hybrid DFT (HSE06) predicts that the Va_Si–P_Si complex in 3C-silicon carbide (lowest-energy configuration for each charge state) (remark: not checked against measurements) has a relaxation volume (charge -1, Fermi level at the valence band top) of -0.2 Å³, a relaxation volume (charge -1, Fermi level at the conduction band bottom) of 0.2 Å³, a slope of the formation energy with tensile biaxial strain in the (001) plane (charge -1, Fermi level at the valence band top, minimum over orientations) of -27 meV/%, a slope of the formation energy with tensile biaxial strain in the (001) plane (charge -1, Fermi level at the valence band top, maximum over orientations) of 19 meV/%, a slope of the formation energy with tensile strain under uniaxial stress along [110] (charge -1, Fermi level at the valence band top, minimum over orientations) of -48 meV/% and a slope of the formation energy with tensile strain under uniaxial stress along [110] (charge -1, Fermi level at the valence band top, maximum over orientations) of 31 meV/%.